compound	symmetry	method	result
orthorhombic Sc₄SnGeN	Cmcm, No. 63	r2SCAN meta-GGA	net spin moment with SOC 0.75 μB per formula unit
Sc3Rh2Cu	P4/mmm	r2SCAN meta-GGA	Sc 3d partial density of states at the Fermi level per eV per Sc atom 0.46; Rh 4d partial density of states at the Fermi level per eV per Rh atom 0.22; Cu 3d partial density of states at the Fermi level per eV per Cu atom 0.13
monoclinic Pt₈Si₂B	C2/m, No. 12	r2SCAN meta-GGA	mean imaginary dielectric constant ε₂ due to interband transitions at wavelengths of 800 to 2500 nm 38
orthorhombic ordered CsPbI₂.₅Br₀.₅	Amm2, No. 38	r2SCAN+rVV10	ΔE_hull 32 meV atom⁻¹; atomisation energy per atom 2.86 eV per atom; density 5.04 g cm⁻³; ΔHf (incl. SOC) -1.158 eV per atom